We ran AM05 on a neutral Sr vacancy in SrCaPI in R3m (28-atom cell) and found that its net μ_spin per cell is 2 μ_B and its maximum spin magnetic moment on a single atom is 0.425 μ_B.